Calculated properties

Within r²SCAN, a-Lu<sub>2</sub>Ti<sub>2</sub>O<sub>7</sub> on GaN (remark: a learned potential made the glass) is found to have a dielectric layer mass density of 6.526 g cm⁻³ and a high-frequency dielectric constant of the insulator of 4.259.
a-Mg<sub>0.5</sub>Si<sub>0.5</sub>O<sub>1.09</sub>N<sub>0.27</sub> on GaN was studied in r²SCAN (remark: a learned potential made the glass), where its dielectric layer mass density equals 2.666 g cm⁻³ and its high-frequency dielectric constant of the insulator equals 2.708.